Simulation summary

| Compound | System | Theory | Remark | Result |
|---|---|---|---|---|
| single O2 molecule in an interstitial position in low-density (4.75 g/cm³) amorphous InGaZnO4 | at a site beside a void where it rests at charge 0 as a triplet O2 molecule, with O bonded to no metal, and O bonded to no metal, Fermi level at the conduction band minimum, against O2 gas | DFT (r2SCAN) | a learned potential made the glass; not checked against measurements, and a related check on crystals missed; without dispersion; one site in one model | formation energy (charge 0) -0.16 eV; formation energy (charge -1) -0.18 eV |
| EtCp adsorbed on Mo(110) | - | rev-vdW-DF2 | this method missed its lab check | formation energy (against CH4(g) and H2(g)) 4.51 eV |
| SiHOC(CH3)(CHC(CH3)(O)) adsorbed on Ru(10-15) | - | optB88-vdW//rev-vdW-DF2 | the same calculation in rev-vdW-DF2 missed its lab check; a bond is so stretched that an adsorbate may be little more than its pieces; some starts fell apart, so it may be short-lived | formation energy (against CH4(g), H2O(g), SiH4(g) and H2(g)) 0.99 eV |